First-principles data

compound  space group  system  theory  remark  result
two-atom system of uncharged Al and Mo in free space  -  lowest-energy electronic solution found, interaction potential in units of the bare nucleus–nucleus Coulomb energy  scalar-relativistic r2SCAN  not checked against measurements  Coulomb screening function at an internuclear distance of 0.5 Å 0.0681; Coulomb screening function at an internuclear distance of 0.6 Å 0.0458; Coulomb screening function at an internuclear distance of 0.7 Å 0.0326; Coulomb screening function at an internuclear distance of 0.8 Å 0.0241; Coulomb screening function at an internuclear distance of 0.9 Å 0.0179; Coulomb screening function at an internuclear distance of 1 Å 0.0131
InGaZnO4  P2/m  Cr on Ga's site, Ga and Zn ordered in rows, charge +1, spin 1, about Cs symmetry, nucleus: Ga with 4 O at 1.87 to 1.88 Å, 3.18 Å from the atom with the most spin  HSE06  -  ⁶⁹Ga nuclear quadrupole coupling eQV_zz/h 9.23 MHz; EFG asymmetry parameter η 0.36; Voronoi atomic spin population ρ 0.004 electrons; spin-up minus spin-down s occupation in the atom's PAW sphere 0.002 electrons; PAW-sphere p spin population of the atom 0.002 electrons
gaseous Hf(NHMe)4  -  name: tetrakis(methylamido)hafnium  ωB97X-D3(BJ)  -  zero-point energy correction 5.823 eV
copper dialuminide  I4/mcm  free-standing (101) slab, 0.75 nm thick,, 12 atomic layers, Al termination top and bottom, bulk-truncated d<sub>12</sub>(Al–Cu) = 0.34 Å, ordered H adatoms (4.3 nm⁻²) on the top face only, 300 K, I ∥ [1-1-1]  RPBE on rescaled r2SCAN geometries  not checked against measurements  width-normalised ballistic conductance for a chemical potential shift of -0.2 eV 4.87 G₀/nm; width-normalised ballistic conductance for a chemical potential shift of -0.1 eV 4.73 G₀/nm; width-normalised ballistic conductance for a chemical potential shift of +0.1 eV 4.84 G₀/nm; width-normalised ballistic conductance for a chemical potential shift of +0.2 eV 4.51 G₀/nm
adsorbate-free Rh(111)  -  N atom (in C4H13NSi2; bonded to H and 2 Si, and to Rh of the surface) of reacted SiMe3(NHSiMe3) (split into C4H13NSi2 (on Rh) and 2 × CH3 (on Rh)), adsorbed at an areal density of 1.01/nm²  RPBE ΔSCF on r2SCAN+rVV10 geometries  not checked against measurements; other products may be lower  core-level N 1s binding-energy shift (relative to N bonded to H and 2 Si in gaseous SiMe3(NHSiMe3), after adding the adsorbate-free surface's work function) 0.01 eV
monoclinic HfO2  P21/c  interstitial F, net spin 2 μB at charge +1 and 1 μB at charge 0, in a metastable form at charge 0  r2SCAN + one-dimensional multiphonon theory with HSE06 coupling  the same atoms are lower as another defect; one charge would lose its carrier to a band; the host also self-traps holes; from an extrapolated curve; near or past the s-wave limit, so it only shows fast capture; such values missed their lab check badly, and real capture can be far faster  direct non-radiative multiphonon capture cross-section for holes at 300 K, defect initially in charge state 0 1.8e-18 cm²
interstitial Cl in amorphous In-Ga-Zn oxide (In:Ga:Zn = 1:3:2)  -  at a site where it rests at charge -1 as a chloride ion, with Cl bonded to Zn at 2.37 Å, Ga at 2.60 Å, In at 2.89 Å, Fermi level at the conduction band minimum, against ½Cl2  r2SCAN  a learned potential made the glass; not checked against measurements; one site in one model  E<sub>f</sub> (q = -1) -1.52 eV
the reaction SiHI* → SiH* + I* on Cu(111)  -  -  rev-vdW-DF2  -  transition-state Si–I bond length for the bond being broken 3.42 angstrom; magnitude of the imaginary frequency at the transition state in the rigid-slab approximation 31 cm^-1; transition-state net Bader charge of the adsorbate -0.12 e; zero-point energy correction to the forward activation energy -0.02 eV
GaAs:Se (F-43m, N_Se = 3.4×10²⁰ cm⁻³, 1.56% of As sites)  -  non-SOC calculation, ordered array of neutral impurities, host at its undoped r2SCAN lattice constants  TASK on r2SCAN geometries  the same calculation in HSE06 missed its lab check  theoretical dopant-induced band-gap change ΔE<sub>g</sub> between host-derived band edges -0.036 eV
amorphous In-Ga-Zn oxide (In:Ga:Zn = 2:1:2)  -  O atom (neighbours Ga at 1.97 Å (which has 3 O), Zn at 2.01 Å (4 O), In at 2.15 Å (4 O), In at 2.32 Å (6 O); 2.5 Å from the defect) at an O vacancy (charge 0; the missing O was bonded to 1 In, 1 Ga and 1 Zn; nearest metals Ga at 1.5 Å, Zn at 1.6 Å, In at 2.2 Å, Zn at 3.3 Å and Zn at 3.4 Å)  LAK with a full core hole on r2SCAN geometries  such values missed their lab check; a learned potential made the glass  O K-edge XAS onset shift vs. the same atom in the defect-free structure -1.32 eV; O K-edge absorption centroid shift relative to the same atom without the defect -0.12 eV
freestanding ZrO<sub>2</sub> membrane with (011) faces and 8 cation layers, derived from the polar oIII polymorph (Pca2_1)  -  polar direction c, strained +3% along both in-plane directions, compensating ions added per 40 Å² cell: 1 OH⁻ on the positive side, 1 H⁺ on the negative side  PBEsol on r2SCAN+rVV10 geometries  not checked against measurements; sensitive to the arrangement of H  ΔE<sub>vac</sub> (P+ surface minus P− surface) 1.52 eV
OH⁻-mediated Ge–Sn bond scission in the GeSn model cluster GeH<sub>2</sub>(OH)-SnH<sub>3</sub> in water  -  3 additional explicit water molecules, 1 M etchant, direct pathway without adduct formation  r2SCAN-D4/SMD//B3LYP-D4  this method missed its lab check; the change with temperature is unreliable  log10 of the Eyring rate constant per bond (s⁻¹) at 80 °C and 1 M etchant 0.9
scandium trialuminide  Pm-3m  (211) facet, outer planes as cut: AlSc/Al2/AlSc/Al2 at depths of 0.0/0.8/1.7/2.5 Å  r2SCAN+rVV10//rev-vdW-DF2  not checked against measurements  work function Φ 3.97 eV
GaN (hexagonal, P63mc) with 2.78% Zn occupancy on the Ga site (1.2×10²¹ cm⁻³)  -  non-SOC calculation, ordered array of neutral impurities, host at its undoped r2SCAN lattice constants  LAK on r2SCAN geometries  not checked against measurements  Fermi level depth below the valence band maximum (undoped host, rigid-band approximation, same hole concentration) 0.159 eV; N(E<sub>F</sub>) of the undoped host with rigid bands at the same hole concentration 1.2e+22 per eV per cm³
a-Si<sub>3</sub>N<sub>4</sub> slab terminated by NH<sub>2</sub> (4.3 nm⁻²) and NH (4.3 nm⁻²)  -  reaction RuO4 → RuO4* (in which the surface's Si-N bond parts) at a full inhibitor layer of pivalic acid (bound by tBuCOOH + NH2* → C5H9O2* + NH3; 3.4 per nm²), surface cell area 1.16 nm²  rev-vdW-DF2//r2SCAN+rVV10  not checked against measurements; a structure isn't fully relaxed; from a constrained structure, not a true saddle; its edge-sharing tetrahedra may be unusually reactive; its electronic state is in doubt; one patch of a glass that a learned potential made; other bonds change too; the slab has a lower form  transition-state energy relative to the adsorbed state 4.23 eV
surface reaction CCCCC_ads → CCCC_ads + C<sub>ads</sub> on Si-terminated MoSi<sub>2</sub>(112) in the tetragonal phase  -  -  harmonic transition-state theory on rev-vdW-DF2  this method missed its lab check on barriers; the surface itself rearranges  log10 of the forward rate constant in s⁻¹ at 200 °C -6.3; log10 of the forward rate constant in s⁻¹ at 300 °C -2.8; log10 of the forward rate constant in s⁻¹ at 400 °C -0.3; log10 of the reverse rate constant in s⁻¹ at 300 °C, per site at unit coverages 4.8
near-interfacial V_O in an amorphous SiO<sub>2</sub>/InGaZnO<sub>4</sub> bilayer, both layers amorphous  -  1.3 Å into the amorphous InGaZnO4 from interface 1, total charge +1, reaction: H in the O vacancy → the vacancy + H on a nearby anion  HSE06 + transition-state theory with a kT/h prefactor  one path at one site in one model; the products have a lower arrangement; not checked against measurements  log10 k_−1 (k_−1 in s⁻¹, reverse step, ZPE-corrected) at 125 °C 7.5; log10 k_−1 (k_−1 in s⁻¹, reverse step, ZPE-corrected) at 400 °C 9.9
4-layer stack of H-MoTe2 in AbA BaB AbA BaB stacking  -  site letters run upward through the stack, cations lowercase and anions uppercase  r2SCAN+rVV10  not checked against measurements  binding energy per pair of adjacent layers 22.71 meV/Å²; Δφ (electrostatic potential in vacuum, above minus below) 0.0 mV; out-of-plane 2D polarization (positive upward) 0.000 pC/m
reaction Ru(acac)2(CO)2* → Ru(acac)(CO)2* + acac* on Ru(0001) precovered with 1.9 acac per nm²  -  1.59 nm² cell, acac: acetylacetonate  RPBE//rev-vdW-DF2  a lower path may have been missed; any barrier to entering the layer is left out; DFT didn't follow the whole path  transition-state energy referenced to the vapor-phase reactant 3.04 eV
clean molybdenum (110) surface  -  reaction Mo(NMe2)4 → C8H23MoN4* + H* (by C-H scission; Mo(NMe2)4 = tetrakis(dimethylamido)molybdenum) at a full inhibitor layer of acetylacetone (enol) (bound by Hacac → C5H7O2* + ½ H2; 3.3 per nm²), surface cell area 1.54 nm²  rev-vdW-DF2//r2SCAN+rVV10  not checked against measurements; an unconfirmed saddle  transition-state level, with the zero of energy at the separated reactants 1.65 eV; transition-state energy relative to the adsorbed state 2.26 eV; change in transition-state energy due to the inhibitor (inhibited − uninhibited, most favorable site on each) 5.18 eV
gaseous RuBr2(CO)3⁻  -  doublet, anion of: dibromotricarbonylruthenium  ωB97X-D3(BJ)  -  smallest angle subtended at ruthenium by two bonded carbon atoms 93 degrees; widest C–Ru–C angle 96 degrees
H_i defect in amorphous In-Zn oxide, cation ratio In:Zn = 1:2  -  charge: -1, H–Zn bond: 1.60 Å, H–In bond: 1.82 Å, nearest O to H: 2.37 Å  r2SCAN  a learned potential made the glass; this method's wavenumbers just missed their lab check  ω<sub>max</sub> of H (harmonic) 2038 cm^-1; Bader charge of the hydrogen atom -0.44 e
NbBr<sub>5</sub> + SiH<sub>2</sub>Cl<sub>2</sub> → NbBr<sub>4</sub>Cl + SiH<sub>2</sub>BrCl (gas-phase ligand exchange)  -  -  transition-state theory with Eckart tunneling on ωB97M-V//ωB97X-D3(BJ)  not checked against measurements  log10 of the per-collision reaction probability at 100 °C in the high-pressure limit -15.7; log10 of the per-collision reaction probability at 200 °C in the high-pressure limit -13.6; log10 of the per-collision reaction probability at 300 °C in the high-pressure limit -12.2; log10 of the per-collision reaction probability at 400 °C in the high-pressure limit -11.3
Me2S2 adsorbed on α-cristobalite SiO2(101) with 4.9 single silanols per nm²  -  adsorbed as the whole molecule, 0.61 per square nanometre  r2SCAN+rVV10  -  sum of the net atomic Bader charges over the adsorbate 0.09 e; vacuum level shift ΔE<sub>vac</sub> due to adsorption -0.50 eV
reaction H2* → 2 H* on Si-terminated MnP-type RhSi(011) (axes b < a < c)  -  -  harmonic transition-state theory on optB88-vdW//rev-vdW-DF2  the same calculation in rev-vdW-DF2 missed its lab check on barriers; DFT didn't follow the whole path  log10 of the forward rate constant in s⁻¹ at 200 °C 7.4; log10 of the forward rate constant in s⁻¹ at 300 °C 7.9; log10 of the forward rate constant in s⁻¹ at 400 °C 8.1; log10 of the reverse rate constant in s⁻¹ at 300 °C, per site at unit coverages 6.4; log10 of the reaction probability per incident gas molecule at 300 °C -3.7
gas-phase dissociation SiMe2F(NHSiMe3) → SiMe2(NHSiMe3) + F  -  -  PBE0-D3(BJ)//ωB97X-D3(BJ)  not checked against measurements  bond dissociation energy at 0 K 6.68 eV
(11-20) 180° domain wall in wurtzite Al<sub>0.958</sub>La<sub>0.042</sub>N  -  {11-20} inversion domain boundary, 240 sites, one random draw of the alloy disorder  r2SCAN+rVV10  -  single-domain lattice constant a 3.138 angstrom; monodomain lattice parameter c 5.031 angstrom
gas-phase dissociation Ta(NtBu)(NMe2)2 → Ta(NMe2)2 + NtBu  -  -  PBE0-D3(BJ)//ωB97X-D3(BJ)  not checked against measurements  bond dissociation energy at 0 K 5.90 eV
wurtzite gallium(III) nitride  -  P at an interstitial site (P<sub>i</sub>)  r2SCAN  the spin is unsure; a lower state may be missing; the guest may have taken a host atom's site  no. of unpaired electrons for defect charge +5 0.0
Os on W's site in free-standing monolayer 2H-WS2  -  -  r2SCAN+rVV10  -  favored charge state with the Fermi energy at the gap centre 0.00 e
the Σ85 (13 1 0)[001] symmetric tilt grain boundary in bcc W  -  -  PBEsol + Landauer transport  the same calculation in r2SCAN missed its lab check  resistance–area product (RA) 0.372 fΩ m²; mean reflection coefficient for electrons 26.4 %; areal Landauer conductance 0.7082 ×10¹⁵ S/m²
cleavage of the SnI<sub>3</sub>–Br bond in gas-phase SnBrI<sub>3</sub>  -  -  r2SCAN-D4//ωB97X-D3(BJ)  not checked against measurements  bond dissociation energy at 0 K 2.80 eV